First-principles data

orthorhombic palladium monosilicide / PET-OMAD-S (machine-learned potential) / enthalpy of formation: -0.6 eV atom⁻¹; vs experimental value: formation enthalpy = -54 kJ/mol
Ta2ScLaO8 (space group I-4, no. 82) / DFT-r2SCAN / enthalpy of formation: -3.4 eV atom⁻¹
K3TaNbSbO9 (space group Amm2) / DFT-PBEsol / enthalpy of formation: -2.3 eV atom⁻¹
WS2 (tungsten(IV) sulfide) (space group P6_3/mmc, no. 194) / rVV10 (remark: doubtful: it includes the strain energy of another functional's geometry) / enthalpy of formation: -0.9 eV atom⁻¹; vs experimental value: formation enthalpy = -259.4 kJ/mol (hexagonal, 298 K)
GaInCdSe4 (space group I-4, no. 82) / DFT-PBEsol / enthalpy of formation: -0.6 eV atom⁻¹
In6Ga6P9SbAs2 (space group Pm) / DFT (LDA) (remark: doubtful: it includes the strain energy of another functional's geometry) / enthalpy of formation: -0.2 eV atom⁻¹
Ru3MoSi4 (space group P-6m2, no. 187) / DFT-PBE (remark: doubtful: it includes the strain energy of another functional's geometry) / enthalpy of formation: -0.4 eV atom⁻¹
MoWSeTeS2 (space group P3m1, no. 156) / rev-vdW-DF2 / enthalpy of formation: -0.7 eV atom⁻¹